Computed values

The recoil ejection of O from the surface of rearranged form of fluorinated wurtzite ZnO(10-10), with F (kick along the outward normal to the O atom, which has 4 O-Zn bonds to the surface and lies 1.75 Å below the highest atom, 1.34 nm² cell at 0 K, one trajectory after a recoil of 7.915 eV) was studied in r²SCAN molecular dynamics, where its displacement of O along the outward surface normal after 73.95 fs equals 3.54 angstrom and its displacement of O along the outward surface normal after 94.95 fs equals 4.03 angstrom.
Within r²SCAN molecular dynamics, the recoil ejection of O from the surface of monoclinic HfO2(001) after amination, with bridging NH2 (3.8 per nm²) and bridging OH (3.8 per nm²) (single recoil event of 11.03 eV, O knocked outward at 0° to the surface normal, starting 1.25 Å below the highest atom, 2 O-Hf bonds to the substrate, 1.06 nm² supercell at 0 K) is found to have a displacement of O along the outward surface normal after 4.78 fs of 0.54 angstrom, a displacement of O along the outward surface normal after 10.22 fs of 1.07 angstrom, a displacement of O along the outward surface normal after 15.69 fs of 1.51 angstrom, a displacement of O along the outward surface normal after 23.75 fs of 2.04 angstrom, a displacement of O along the outward surface normal after 32.74 fs of 2.54 angstrom and a displacement of O along the outward surface normal after 43.24 fs of 3.04 angstrom.